{"formula": "Ga₈Ag₄La", "sg": "I4/mmm", "xc": "r²SCAN", "interband part of Im ε(ω) at a photon energy of 0.5 eV": 129, "interband part of Im ε(ω) at a photon energy of 0.75 eV": 78, "interband part of Im ε(ω) at a photon energy of 1 eV": 73, "interband part of Im ε(ω) at a photon energy of 1.25 eV": 52, "interband part of Im ε(ω) at a photon energy of 1.5 eV": 40, "interband part of Im ε(ω) at a photon energy of 2 eV": 25}
{"formula": "W₂CuYbO₈", "sg": "P2/c", "xc": "r²SCAN", "interband part of Im ε(ω) at a photon energy of 3 eV": 4.1, "interband part of Im ε(ω) at a photon energy of 5 eV": 3.9}
{"formula": "MoNb₆", "sg": "C2/m", "xc": "r²SCAN", "interband part of Im ε(ω) at a photon energy of 3 eV": 19, "interband part of Im ε(ω) at a photon energy of 5 eV": 21}
{"formula": "Bi₂Ca₂BaO₇", "sg": "I4/mmm", "xc": "r²SCAN", "interband part of Im ε(ω) at a photon energy of 3 eV": 1.7, "interband part of Im ε(ω) at a photon energy of 5 eV": 2.3}
{"formula": "Bi₂SnIn₂", "sg": "C2/m", "xc": "r²SCAN+rVV10", "interband part of Im ε(ω) at a photon energy of 0.5 eV": 101, "interband part of Im ε(ω) at a photon energy of 0.75 eV": 42, "interband part of Im ε(ω) at a photon energy of 1 eV": 23, "interband part of Im ε(ω) at a photon energy of 1.25 eV": 21, "interband part of Im ε(ω) at a photon energy of 1.5 eV": 20, "interband part of Im ε(ω) at a photon energy of 2 eV": 19}
{"formula": "In₂Ag₃Ba", "sg": "P6/mmm", "xc": "r²SCAN", "interband part of Im ε(ω) at a photon energy of 0.5 eV": 78, "interband part of Im ε(ω) at a photon energy of 0.75 eV": 33, "interband part of Im ε(ω) at a photon energy of 1 eV": 22, "interband part of Im ε(ω) at a photon energy of 1.25 eV": 23, "interband part of Im ε(ω) at a photon energy of 1.5 eV": 19, "interband part of Im ε(ω) at a photon energy of 2 eV": 18}
{"formula": "GaNi₃Y₄", "sg": "Pmm2", "xc": "r²SCAN", "interband part of Im ε(ω) at a photon energy of 0.5 eV": 68, "interband part of Im ε(ω) at a photon energy of 0.75 eV": 52, "interband part of Im ε(ω) at a photon energy of 1 eV": 37, "interband part of Im ε(ω) at a photon energy of 1.25 eV": 32, "interband part of Im ε(ω) at a photon energy of 1.5 eV": 24, "interband part of Im ε(ω) at a photon energy of 2 eV": 17}
{"formula": "Tl₂F₅", "sg": "C2/c", "xc": "r²SCAN", "interband part of Im ε(ω) at a photon energy of 3 eV": 0.01, "interband part of Im ε(ω) at a photon energy of 5 eV": 1.8}
{"formula": "Au₂ScCa₂", "sg": "P4/mbm", "xc": "r²SCAN", "interband part of Im ε(ω) at a photon energy of 0.5 eV": 53, "interband part of Im ε(ω) at a photon energy of 0.75 eV": 53, "interband part of Im ε(ω) at a photon energy of 1 eV": 37, "interband part of Im ε(ω) at a photon energy of 1.25 eV": 31, "interband part of Im ε(ω) at a photon energy of 1.5 eV": 29, "interband part of Im ε(ω) at a photon energy of 2 eV": 15}
{"formula": "Zn₄Mg₄La₅", "sg": "I4/m", "xc": "r²SCAN", "interband part of Im ε(ω) at a photon energy of 0.5 eV": 90, "interband part of Im ε(ω) at a photon energy of 0.75 eV": 62, "interband part of Im ε(ω) at a photon energy of 1 eV": 44, "interband part of Im ε(ω) at a photon energy of 1.25 eV": 36, "interband part of Im ε(ω) at a photon energy of 1.5 eV": 26, "interband part of Im ε(ω) at a photon energy of 2 eV": 20}
{"formula": "Y2Rh2Ga", "sg": "Immm", "xc": "r²SCAN", "interband part of Im ε(ω) at a photon energy of 0.5 eV": 66, "interband part of Im ε(ω) at a photon energy of 0.75 eV": 45, "interband part of Im ε(ω) at a photon energy of 1 eV": 30, "interband part of Im ε(ω) at a photon energy of 1.25 eV": 17, "interband part of Im ε(ω) at a photon energy of 1.5 eV": 16, "interband part of Im ε(ω) at a photon energy of 2 eV": 14}
{"formula": "AgHfSc", "sg": "Cmcm", "xc": "r²SCAN", "interband part of Im ε(ω) at a photon energy of 0.5 eV": 67, "interband part of Im ε(ω) at a photon energy of 0.75 eV": 43, "interband part of Im ε(ω) at a photon energy of 1 eV": 35, "interband part of Im ε(ω) at a photon energy of 1.25 eV": 27, "interband part of Im ε(ω) at a photon energy of 1.5 eV": 22, "interband part of Im ε(ω) at a photon energy of 2 eV": 19}
{"formula": "ZnCuPtPd", "sg": "F4̄3m", "xc": "r²SCAN", "interband part of Im ε(ω) at a photon energy of 3 eV": 11, "interband part of Im ε(ω) at a photon energy of 5 eV": 6.0}
{"formula": "YOsPO", "sg": "P4/nmm", "xc": "r²SCAN", "interband part of Im ε(ω) at a photon energy of 3 eV": 8.3, "interband part of Im ε(ω) at a photon energy of 5 eV": 4.5}
{"formula": "Ga₄Rh₃NiY₂", "sg": "P4̄m2", "xc": "r²SCAN", "interband part of Im ε(ω) at a photon energy of 3 eV": 11, "interband part of Im ε(ω) at a photon energy of 5 eV": 6.3}
{"formula": "AlAg₂Sr", "sg": "Pnma", "xc": "r²SCAN", "interband part of Im ε(ω) at a photon energy of 3 eV": 6.6, "interband part of Im ε(ω) at a photon energy of 5 eV": 4.1}
{"formula": "Ga₄AgPt₃Sr₂", "sg": "P4̄m2", "xc": "r²SCAN", "interband part of Im ε(ω) at a photon energy of 0.5 eV": 90, "interband part of Im ε(ω) at a photon energy of 0.75 eV": 64, "interband part of Im ε(ω) at a photon energy of 1 eV": 34, "interband part of Im ε(ω) at a photon energy of 1.25 eV": 29, "interband part of Im ε(ω) at a photon energy of 1.5 eV": 18, "interband part of Im ε(ω) at a photon energy of 2 eV": 14}
{"formula": "BaHfBi2", "sg": "R-3m", "xc": "r²SCAN+rVV10", "interband part of Im ε(ω) at a photon energy of 0.5 eV": 5.3, "interband part of Im ε(ω) at a photon energy of 0.75 eV": 12, "interband part of Im ε(ω) at a photon energy of 1 eV": 23, "interband part of Im ε(ω) at a photon energy of 1.25 eV": 22, "interband part of Im ε(ω) at a photon energy of 1.5 eV": 18, "interband part of Im ε(ω) at a photon energy of 2 eV": 11}
{"formula": "Al₃PtY₂", "sg": "R3̄m", "xc": "r²SCAN", "interband part of Im ε(ω) at a photon energy of 0.5 eV": 78, "interband part of Im ε(ω) at a photon energy of 0.75 eV": 58, "interband part of Im ε(ω) at a photon energy of 1 eV": 45, "interband part of Im ε(ω) at a photon energy of 1.25 eV": 26, "interband part of Im ε(ω) at a photon energy of 1.5 eV": 22, "interband part of Im ε(ω) at a photon energy of 2 eV": 16}
{"formula": "AgPd₄La₂P₃", "sg": "P4̄m2", "xc": "r²SCAN", "interband part of Im ε(ω) at a photon energy of 0.5 eV": 60, "interband part of Im ε(ω) at a photon energy of 0.75 eV": 23, "interband part of Im ε(ω) at a photon energy of 1 eV": 20, "interband part of Im ε(ω) at a photon energy of 1.25 eV": 14, "interband part of Im ε(ω) at a photon energy of 1.5 eV": 18, "interband part of Im ε(ω) at a photon energy of 2 eV": 12}
{"formula": "Pt₂MgSc₂La", "sg": "P3̄m1", "xc": "r²SCAN", "interband part of Im ε(ω) at a photon energy of 3 eV": 8.1, "interband part of Im ε(ω) at a photon energy of 5 eV": 7.8}
{"formula": "Ca3Ag2Sn4", "sg": "C2/m", "xc": "r²SCAN", "interband part of Im ε(ω) at a photon energy of 3 eV": 16, "interband part of Im ε(ω) at a photon energy of 5 eV": 5.8}
{"formula": "HfZr2Rh5", "sg": "Pbam", "xc": "r²SCAN", "interband part of Im ε(ω) at a photon energy of 0.5 eV": 44, "interband part of Im ε(ω) at a photon energy of 0.75 eV": 46, "interband part of Im ε(ω) at a photon energy of 1 eV": 41, "interband part of Im ε(ω) at a photon energy of 1.25 eV": 36, "interband part of Im ε(ω) at a photon energy of 1.5 eV": 30, "interband part of Im ε(ω) at a photon energy of 2 eV": 25}
{"formula": "Ni₃La₃Ge", "sg": "C2/m", "xc": "r²SCAN", "interband part of Im ε(ω) at a photon energy of 3 eV": 13, "interband part of Im ε(ω) at a photon energy of 5 eV": 6.6}